DFT results

Task: estimate the r2SCAN result for a silicon dangling bond with three oxygen back bonds near the interface between SiO2 and Si(001) (model 2) (2.6 Å into the amorphous SiO2 from interface 1, total charge 0, reaction: Si• + H2S → Si-SH + H) (remark: one path at one site in one model; the bonds that change differ from those named; the released atom ends up bonded, not free; only H's modes are counted; not checked against measurements).
Answer: vibrational zero-point term in the forward activation barrier for ¹H -0.197 eV, forward-barrier shift from zero-point motion with deuterium -0.139 eV, zero-point contribution to the barrier of the back reaction with hydrogen -0.059 eV, zero-point contribution to the barrier of the back reaction with deuterium -0.042 eV, ZPE(final state) − ZPE(initial state), H isotope -0.138 eV and ZPE correction to the reaction energy (D) -0.098 eV

Q: What does r2SCAN give for a Si dangling bond (backed by three Si, a centre of the Pb family) near the interface of HfO2/SiO2 stack on Si(110) (0.8 Å into the Si from interface 4, the lower (110) face of Si against SiO2, total charge 0, reaction: Si• + H2 → Si-H + H) (remark: one path at one site in one model; the released atom ends up bonded, not free; only H's modes are counted; the same calculation in HSE06 missed its lab check)?
A: The vibrational zero-point term in the forward activation barrier for ¹H is -0.099 eV, the forward-barrier shift from zero-point motion with deuterium is -0.070 eV, the zero-point contribution to the barrier of the back reaction with hydrogen is -0.170 eV, the zero-point contribution to the barrier of the back reaction with deuterium is -0.120 eV, the ZPE(final state) − ZPE(initial state), H isotope is 0.071 eV and the ZPE correction to the reaction energy (D) is 0.050 eV.

Q: What does r2SCAN give for a regular Si-O bond near the interface of SiO2 on the polar faces of 4H-SiC (1.7 Å into the amorphous SiO2 from interface 1, the Si face, (0001), of 4H-SiC against SiO2, total charge 0, reaction: among the atoms of Si-O + HF, a step that breaks F-H and forms Si-F and O-H) (remark: one path at one site in one model; a more direct path may be much lower; only H's modes are counted, with one too many at the saddle; not checked against measurements)?
A: The vibrational zero-point term in the forward activation barrier for ¹H is -0.057 eV, the forward-barrier shift from zero-point motion with deuterium is -0.040 eV, the zero-point contribution to the barrier of the back reaction with hydrogen is -0.078 eV, the zero-point contribution to the barrier of the back reaction with deuterium is -0.055 eV, the ZPE(final state) − ZPE(initial state), H isotope is 0.021 eV and the ZPE correction to the reaction energy (D) is 0.015 eV.

Task: estimate the rev-vdW-DF2 result for the reaction Ru(acac)2(CO)2* → Ru(acac)(CO)2* + acac* on Ru(10-15) (acac: acetylacetonate) (remark: the barrier may be far too high, as the path may not begin at the reactant's lowest pose; DFT didn't follow the whole path).
Answer: ΔZPE‡ (forward) -0.05 eV

Q: What does r2SCAN give for the (Ge)(O)(Si)Si dangling-bond center, with the DB on the central Si, near the SiO2/Si0.5Ge0.5(001) interface (Si0.5Ge0.5 coherently strained to Si) (0.7 Å into the Si0.5Ge0.5 from interface 2, total charge -1, reaction: Si-H → bare Si + H in a nearby bond) (remark: one path at one site in one model; more than one step, with one saddle converged; the products have a lower arrangement; only H's modes are counted, with one too many at the saddle; the same calculation in HSE06 missed its lab check)?
A: The vibrational zero-point term in the forward activation barrier for ¹H is -0.040 eV, the forward-barrier shift from zero-point motion with deuterium is -0.028 eV, the zero-point contribution to the barrier of the back reaction with hydrogen is -0.012 eV, the zero-point contribution to the barrier of the back reaction with deuterium is -0.008 eV, the ZPE(final state) − ZPE(initial state), H isotope is -0.028 eV and the ZPE correction to the reaction energy (D) is -0.020 eV.

Task: estimate the r2SCAN result for an O vacancy near the interface of HfO2 on GaN(0001) (4.8 Å into the amorphous HfO2 from interface 1, the Ga face, (0001), of GaN against HfO2, total charge +1, reaction: H in the O vacancy → the vacancy + H on a nearby anion) (remark: one path at one site in one model; a higher saddle may be missing; only H's modes are counted; not checked against measurements).
Answer: vibrational zero-point term in the forward activation barrier for ¹H 0.025 eV, forward-barrier shift from zero-point motion with deuterium 0.018 eV, zero-point contribution to the barrier of the back reaction with hydrogen -0.062 eV, zero-point contribution to the barrier of the back reaction with deuterium -0.044 eV, ZPE(final state) − ZPE(initial state), H isotope 0.087 eV and ZPE correction to the reaction energy (D) 0.062 eV

Task: estimate the r2SCAN result for an In dangling bond (back-bonded to two As and one O) near the Al2O3/In-terminated InAs(001) interface (0.7 Å into the InAs from interface 2, the lower cation-terminated (001) face of InAs against Al2O3, total charge +1, reaction: In-H + H on an anion → bare In + H2) (remark: one path at one site in one model; only H's modes are counted, with one too many at the saddle; not checked against measurements).
Answer: vibrational zero-point term in the forward activation barrier for ¹H -0.069 eV, forward-barrier shift from zero-point motion with deuterium -0.049 eV, zero-point contribution to the barrier of the back reaction with hydrogen -0.010 eV, zero-point contribution to the barrier of the back reaction with deuterium -0.007 eV, ZPE(final state) − ZPE(initial state), H isotope -0.059 eV and ZPE correction to the reaction energy (D) -0.042 eV

Task: estimate the r2SCAN result for V_O near the a-ZrO2/a-Al2O3 interface (5.2 Å into the amorphous Al2O3 from interface 1, total charge 0, reaction: the O vacancy + H2 → 2 H on its cations) (remark: one path at one site in one model; only H's modes are counted; not checked against measurements).
Answer: vibrational zero-point term in the forward activation barrier for ¹H -0.063 eV, forward-barrier shift from zero-point motion with deuterium -0.045 eV, zero-point contribution to the barrier of the back reaction with hydrogen -0.068 eV, zero-point contribution to the barrier of the back reaction with deuterium -0.048 eV, ZPE(final state) − ZPE(initial state), H isotope 0.005 eV and ZPE correction to the reaction energy (D) 0.003 eV

Task: estimate the r2SCAN result for an N dangling bond (backed by three Ga) near the interface of SiO2 on the polar faces of GaN (1.0 Å into the GaN from interface 2, the N face, (000-1), of GaN against SiO2, total charge +1, reaction: N-H + H on an anion → bare N + H2) (remark: one path at one site in one model; only H's modes are counted; not checked against measurements).
Answer: vibrational zero-point term in the forward activation barrier for ¹H -0.252 eV, forward-barrier shift from zero-point motion with deuterium -0.178 eV, zero-point contribution to the barrier of the back reaction with hydrogen -0.055 eV, zero-point contribution to the barrier of the back reaction with deuterium -0.039 eV, ZPE(final state) − ZPE(initial state), H isotope -0.197 eV and ZPE correction to the reaction energy (D) -0.139 eV

Task: estimate the r2SCAN result for a dangling bond of N3≡Ga• type near the SiO2 interface with both polar faces of Al0.25Ga0.75N (0.6 Å into the Al0.25Ga0.75N from interface 1, the metal face, (0001), of Al0.25Ga0.75N against SiO2, total charge 0, reaction: Ga-H → bare Ga + H on a nearby anion) (remark: one path at one site in one model; the end is hardly a minimum; the products have a lower arrangement; only H's modes are counted, with one too many at the saddle; not checked against measurements).
Answer: vibrational zero-point term in the forward activation barrier for ¹H -0.028 eV, forward-barrier shift from zero-point motion with deuterium -0.020 eV, zero-point contribution to the barrier of the back reaction with hydrogen -0.081 eV, zero-point contribution to the barrier of the back reaction with deuterium -0.057 eV, ZPE(final state) − ZPE(initial state), H isotope 0.054 eV and ZPE correction to the reaction energy (D) 0.038 eV

Q: What does r2SCAN give for a Ge dangling bond (backed by two Si and one Ge) near the interface of SiO2 on relaxed Si0.75Ge0.25(001) (0.9 Å into the Si0.75Ge0.25 from interface 1, total charge 0, reaction: Ge-H → bare Ge + H in a nearby bond) (remark: one path at one site in one model; the products have a lower arrangement; only H's modes are counted, with one too many at the saddle; the same calculation in HSE06 missed its lab check)?
A: The vibrational zero-point term in the forward activation barrier for ¹H is -0.018 eV, the forward-barrier shift from zero-point motion with deuterium is -0.013 eV, the zero-point contribution to the barrier of the back reaction with hydrogen is -0.028 eV, the zero-point contribution to the barrier of the back reaction with deuterium is -0.020 eV, the ZPE(final state) − ZPE(initial state), H isotope is 0.010 eV and the ZPE correction to the reaction energy (D) is 0.007 eV.

Task: estimate the r2SCAN result for a dangling bond on a Ge atom back-bonded to three O atoms near the interface between nitrided GeO2 and Ge(001) (5.1 Å into the amorphous GeO2 from interface 1, total charge 0, reaction: Ge• + HCl → Ge-Cl + H) (remark: one path at one site in one model; the released atom ends up bonded, not free; only H's modes are counted; not checked against measurements).
Answer: vibrational zero-point term in the forward activation barrier for ¹H -0.158 eV, forward-barrier shift from zero-point motion with deuterium -0.112 eV, zero-point contribution to the barrier of the back reaction with hydrogen -0.157 eV, zero-point contribution to the barrier of the back reaction with deuterium -0.111 eV, ZPE(final state) − ZPE(initial state), H isotope -0.001 eV and ZPE correction to the reaction energy (D) 0.000 eV